Simulation summary

| Crystal | System | Functional | Remark | Result |
|---|---|---|---|---|
| N on O's site near the interface of amorphous Al2O3 on amorphous InGaZn4O7 | 0.3 Å into the amorphous Al2O3 from interface 1, at a site bonded to 1 Al + 1 Ga + 2 Zn | HSE | one site in one model; a metastable level; the glass itself may hold the carrier; includes a wider rearrangement of the stack; not converged with the cell's size; this method missed its lab check | +3/+2 trap level above the valence band edge of amorphous InGaZn$_{4}$O$_{7}$ 0.67 eV; E$_{C}$ − E$_{t}$ (+3/+2, a-InGaZn$_{4}$O$_{7}$) 1.81 eV; +3/+2 trap level above the valence band edge of amorphous Al$_{2}$O$_{3}$ 0.54 eV; E$_{C}$ − E$_{t}$ (+3/+2, a-Al$_{2}$O$_{3}$) 4.90 eV |
| vacant O site with 2 N occupying 2 adjacent O sites, near the amorphous HfO$_{2}$/amorphous InGaZn$_{4}$O$_{7}$ interface | 0.2 Å from interface 1 on the amorphous HfO$_{2}$ side | HISS | one site in one model; the glass itself may hold the carrier; involves a charge at which two N have bonded as N2 or its anion; the defect moves or rebonds away from this site; its depth differs with its charge; the same calculation in HSE06 missed its lab check | +6/+5 trap level above the valence band edge of amorphous InGaZn$_{4}$O$_{7}$ 2.94 eV; +5/0 trap level above the valence band edge of amorphous InGaZn$_{4}$O$_{7}$ 3.12 eV |